Computed values

At the DFT (PBEsol) level, Cd on Ir's site in fcc Ir (Fm-3m) (remark: this method missed its lab check) shows a one third of the trace of the isotropic elastic dipole tensor, Tr(P)/3 (positive if the defect expands the lattice) of 8.9 eV.